Calculated properties

HSE06 run on orthorhombic ZnGa4P4S (space group Imm2) finished: calculated band gap = 2.50 eV
r²SCAN run on Chevrel phase CdMo6S8 finished: volume = 18.5 Å³/atom
r2SCAN+rVV10, from the optical spectrum run on hexagonal Ti2CS (space group P6_3/mmc) finished: plasma energy of the free electrons = 2.76 eV
HSE06 run on Cd3SCl4 (space group R3m) finished: calculated band gap = 2.97 eV